Calculated properties

| Crystal | Space group | Functional | Lowest optical-branch frequency at the BZ center (negative for an imaginary mode) [cm⁻¹] |
|---|---|---|---|
| CdSb4 | P21/c | DFT-PBE | 14.50 |
| PdAu4 | No. 12 | EAM (force field) | 61.21 |
| SnGeSb4Te8 | No. 8 | PET-OMat-S+D3(BJ) (machine-learned potential) | 35.57 |
| CoPt2Ni | No. 47 | PET-OMat-S (machine-learned potential) | 80.99 |
| SnGeSiN4 | No. 11 | PET-OMat-S (machine-learned potential) | 91.24 |
| Cu2InAlO4 | C2/m | SevenNet-0 (machine-learned potential) | 99.43 |
| PtCu6 | C2/m | MEAM (force field) | 84.68 |
| Ga2AlPAs2 | P3m1 | PET-OMAD-S+D3(BJ) (machine-learned potential) | 51.67 |